When a Pb atom occupying an Al lattice site (Pb_Al) (4-fold site) in CaPtAl₄ (P2₁/m) (1 in 16) is calculated with SCAN+rVV10 (remark: doubtful: it includes the strain energy of another functional's geometry), the substitution energy is 1.56 eV.

We ran DFT (PBEsol) on a Ga atom occupying a C lattice site (Ga_C) (site 1 of 3) in tetraboron carbide (B₄C) (Cm) (1 in 12) and found that its substitution energy is 3.68 eV.

When an Al atom occupying a Ga lattice site (Al_Ga) in La₃Ga₄Cl (I4/mcm) (1 in 16) is calculated with DFT (PBEsol), the substitution energy is 0.42 eV.

We ran DFT (r2SCAN) on a S atom occupying a Cl lattice site (S_Cl) in ordered Ba₂AsCl₀.₅I₀.₅ (P2/m) (1 in 4) and found that its substitution energy is 1.45 eV.

When Si substituting for Sn in Mg2SnGeN4 (Pmn21) (1 in 4) is calculated with DFT (PBEsol), the substitution energy is -2.67 eV.

When a vanadium atom occupying a Cr lattice site (next to 4 Cr and 4 Ti) in TiCr₂Mn (F4̄3m) (1 in 16) is calculated with hybrid DFT (HSE06), the substitution energy is -0.88 eV.

When a Li atom occupying a Hg lattice site (Li_Hg) in HgAt₂ (P4₂/nmc) (1 in 8) is calculated with PET-MAD-S 1.6+D3(BJ) (machine-learned potential), the substitution energy is -1.38 eV.

When a Pb atom occupying a P lattice site (Pb_P) (site 1 of 5) in beryllium diphosphide (BeP₂) (C2/c) (1 in 16) is calculated with MACE-MPA-0 (machine-learned potential), the substitution energy is 2.32 eV.

We ran HSE06+D3(BJ) on a Bi atom occupying a Te lattice site (Bi_Te) (site 2 of 3) in ordered W₀.₂₅Mo₀.₇₅Se₁.₂₅Te₀.₇₅ (Pm) (1 in 6) and found that its substitution energy is 1.52 eV.

When a Si atom occupying a Zn lattice site (Si_Zn) in LiNbO3-type zinc metagermanate (1 in 8) is calculated with DFT (r2SCAN), the substitution energy is -0.08 eV.

When Cu substituting for Ga in BaAu2GaGe (Cmme) (1 in 6) is calculated with SG4 (remark: doubtful: it includes the strain energy of another functional's geometry), the substitution energy is 0.98 eV.

When Sb substituting for As in GaAlNAs (P2221) (1 in 8) is calculated with hybrid DFT (HSE06), the substitution energy is 1.71 eV.